When tetragonal PdPt$_5$ (space group P4/mmm) is calculated with BLYP, the electronic density of states near the Fermi level (within about 0.2 eV) is 2.108 states/eV per atom. When tetragonal La$_2$BaO$_2$ (space group I4/mmm) (+3% biaxial strain in the (110) plane, other dimensions held) is calculated with PBEsol, the electronic density of states near the Fermi level (within about 0.2 eV) is 1.064 states/eV per atom, the strain energy is 10.34 meV/atom and the average in-plane normal stress (+ tensile, − compressive) is 1.714 GPa.